First-principles data

Formula; Symmetry; System; Theory; Remark; Result; observed
Sr2AuP; Fm-3m; -; HSE06; -; calculated E_g 0.92 eV; -
low quartz (SiO2); -; at p = 4 GPa; r2SCAN; -; "softest optical mode frequency at q = 0 (negative if unstable) 145.6 cm⁻¹; directionally averaged lattice thermal conductivity κ_L at room temperature 12.00 W/mK; basal-plane (⊥ c) lattice thermal conductivity at room temperature 8.475 W/mK; κ_L,c(300 K) 19.04 W/mK; isotropic average of the lattice thermal conductivity tensor at room temperature in the absence of isotopic disorder 12.04 W/mK"; "SiO2 (low-quartz, P3121) at ambient pressure: thermal conductivity 7.6 W/(m K) (298 K, average over crystal directions); SiO2 (quartz, P3121) at ambient pressure: thermal conductivity 9.2 W/(m K) (single crystal, along c, 298 K); SiO2 (α-quartz, P3121) at ambient pressure: thermal conductivity 6.8 W/(m K) (single crystal, in the basal plane, 273 K)"
CaSnTe2; P4/mmm; -4.5% biaxial strain parallel to (001), zero out-of-plane strain; LDA; -; "total energy per atom referenced to zero strain 60.93 meV atom⁻¹; ⟨σ_∥⟩ (tension positive) -8.096 GPa"; -
Ca2Cu2PAs; P-6m2; uniaxial strain ε = -0.8% along [1-100]; MACE-MPA-0 (machine-learned potential); without LO-TO splitting; maximum zone-center phonon frequency (no LO-TO splitting) 256 cm⁻¹; -